Calculated properties

compound; space group; theory; remark; enthalpy of mixing ΔH_mix from the Pm-3m end members MgY3O and MgIn3O [meV per atom]
MgY2InO; No. 123; r2SCAN; doubtful: the cell and its end members may not have kept one structure; -237.2